DFT results

formula	symmetry	case	method	remark	defect formation energy [eV]
palladium iron chloride (PdFeCl4)	I-4	neutral antisite Fe on the Pd sublattice (Fe_Pd), 24-site supercell, all Δμ = 0 relative to the elemental phases	DFT-PBEsol	-	0.37
ScZnIn2	P4/mmm	neutral B interstitial, 32-atom cell, from the pure elements	DFT-PBEsol	doubtful	1.59